Calculated properties

[PBEsol] As1 B4 N2 P1 (space group Cm): energy of formation = -0.18 eV per atom
[PBEsol+D3(BJ)] Ge1 In1 S3 (space group C2/m) (remark: doubtful: it includes the strain energy of another functional's geometry): energy of formation = -0.52 eV per atom
[PET-OMAD-S (machine-learned potential)] W3SeS (space group Cmcm) (remark: doubtful: it includes the strain energy of another functional's geometry): energy of formation = -0.03 eV per atom
[r2SCAN] Pt2CoSi (space group Fmmm): energy of formation = -0.45 eV per atom